Computed values

* MoCrCoIr [Pmmm, orthorhombic]: r²SCAN unscreened Drude plasma frequency ħω_p 5.60 eV, minimum Drude plasma frequency over polarization directions 4.79 eV, opaque-surface solar absorptance α_sol 34 %, T_vis of a 10 nm film 9 %, spectral extent of optical hyperbolicity 0.00 eV, mean imaginary dielectric constant ε₂ due to interband transitions at wavelengths of 800 to 2500 nm 43
* Sc4Rh2CuZn [R-3m, rhombohedral]: r²SCAN unscreened Drude plasma frequency ħω_p 5.26 eV, minimum Drude plasma frequency over polarization directions 5.11 eV, lowest volume plasmon energy Ep 13.33 eV, localised surface plasmon Q factor (−ε1/ε2) for 633 nm light 0.12, opaque-surface solar absorptance α_sol 41 %, T_vis of a 10 nm film 47 %
* YCoBC [P4/nmm, tetragonal]: r²SCAN unscreened Drude plasma frequency ħω_p 3.40 eV, minimum Drude plasma frequency over polarization directions 1.58 eV, lowest volume plasmon energy Ep 17.95 eV, localised surface plasmon Q factor (−ε1/ε2) for 633 nm light 0.16, opaque-surface solar absorptance α_sol 47 %, T_vis of a 10 nm film 32 %
* Sr4YSe5 [I4/m, tetragonal]: r2SCAN+rVV10 unscreened Drude plasma frequency ħω_p 2.68 eV, minimum Drude plasma frequency over polarization directions 2.54 eV, lowest volume plasmon energy Ep 1.30 eV, width of the transparency window above the plasmon 2.15 eV, opaque-surface solar absorptance α_sol 74 %, T_vis of a 10 nm film 94 %
* ScFeNiAl [F-43m, cubic]: r²SCAN unscreened Drude plasma frequency ħω_p 1.93 eV, lowest volume plasmon energy Ep 15.33 eV, localised surface plasmon Q factor (−ε1/ε2) for 633 nm light 0.21, opaque-surface solar absorptance α_sol 43 %, T_vis of a 10 nm film 33 %, mean imaginary dielectric constant ε₂ due to interband transitions at wavelengths of 800 to 2500 nm 45
* V6CN3 [R3, rhombohedral]: r²SCAN unscreened Drude plasma frequency ħω_p 3.07 eV, minimum Drude plasma frequency over polarization directions 2.98 eV, lowest volume plasmon energy Ep 14.95 eV, localised surface plasmon Q factor (−ε1/ε2) for 633 nm light 0.14, opaque-surface solar absorptance α_sol 39 %, T_vis of a 10 nm film 20 %
* YbHf2H7 [I4mm, tetragonal]: r²SCAN unscreened Drude plasma frequency ħω_p 2.94 eV, minimum Drude plasma frequency over polarization directions 0.37 eV, lowest volume plasmon energy Ep 19.23 eV, opaque-surface solar absorptance α_sol 51 %, T_vis of a 10 nm film 39 %, spectral extent of optical hyperbolicity 0.05 eV
* Ni5GeTe2 [I4/mmm, tetragonal]: r2SCAN+rVV10 unscreened Drude plasma frequency ħω_p 3.21 eV, minimum Drude plasma frequency over polarization directions 1.02 eV, lowest volume plasmon energy Ep 18.20 eV, localised surface plasmon Q factor (−ε1/ε2) for 633 nm light 0.40, opaque-surface solar absorptance α_sol 41 %, T_vis of a 10 nm film 27 %
* Nb2Se3 [P3m1, trigonal]: r2SCAN+rVV10 unscreened Drude plasma frequency ħω_p 2.26 eV, minimum Drude plasma frequency over polarization directions 0.87 eV, lowest volume plasmon energy Ep 21.06 eV, opaque-surface solar absorptance α_sol 57 %, T_vis of a 10 nm film 36 %, spectral extent of optical hyperbolicity 0.12 eV
* Sc2HfZr [Pmm2, orthorhombic]: r²SCAN unscreened Drude plasma frequency ħω_p 3.06 eV, minimum Drude plasma frequency over polarization directions 2.62 eV, lowest volume plasmon energy Ep 14.84 eV, localised surface plasmon Q factor (−ε1/ε2) for 633 nm light 0.38, opaque-surface solar absorptance α_sol 39 %, T_vis of a 10 nm film 32 %
* Ir4Zn [I4/m, tetragonal]: r²SCAN unscreened Drude plasma frequency ħω_p 3.39 eV, minimum Drude plasma frequency over polarization directions 3.32 eV, localised surface plasmon Q factor (−ε1/ε2) for 633 nm light 0.13, opaque-surface solar absorptance α_sol 30 %, T_vis of a 10 nm film 7 %, spectral extent of optical hyperbolicity 0.00 eV
* Cu2Au [Pnma, orthorhombic]: r²SCAN unscreened Drude plasma frequency ħω_p 7.80 eV, minimum Drude plasma frequency over polarization directions 7.23 eV, localised surface plasmon Q factor (−ε1/ε2) for 633 nm light 1.1, opaque-surface solar absorptance α_sol 22 %, T_vis of a 10 nm film 39 %, spectral extent of optical hyperbolicity 0.00 eV
* TiMn [Pm-3m]: r²SCAN unscreened Drude plasma frequency ħω_p 5.01 eV, lowest volume plasmon energy Ep 9.79 eV, opaque-surface solar absorptance α_sol 44 %, T_vis of a 10 nm film 28 %, mean imaginary dielectric constant ε₂ due to interband transitions at wavelengths of 800 to 2500 nm 33
* Ba3Mg2Al7 [R-3m, rhombohedral]: r²SCAN unscreened Drude plasma frequency ħω_p 4.19 eV, minimum Drude plasma frequency over polarization directions 3.83 eV, lowest volume plasmon energy Ep 11.28 eV, localised surface plasmon Q factor (−ε1/ε2) for 633 nm light 0.26, opaque-surface solar absorptance α_sol 35 %, T_vis of a 10 nm film 19 %
* BaPdGa3 [I4mm, tetragonal]: r²SCAN unscreened Drude plasma frequency ħω_p 5.26 eV, minimum Drude plasma frequency over polarization directions 4.31 eV, lowest volume plasmon energy Ep 11.60 eV, localised surface plasmon Q factor (−ε1/ε2) for 633 nm light 0.97, opaque-surface solar absorptance α_sol 33 %, T_vis of a 10 nm film 32 %
* Y6RuCu5 [Cmmm, orthorhombic]: r²SCAN unscreened Drude plasma frequency ħω_p 4.23 eV, minimum Drude plasma frequency over polarization directions 4.07 eV, lowest volume plasmon energy Ep 12.07 eV, localised surface plasmon Q factor (−ε1/ε2) for 633 nm light 0.17, opaque-surface solar absorptance α_sol 41 %, T_vis of a 10 nm film 40 %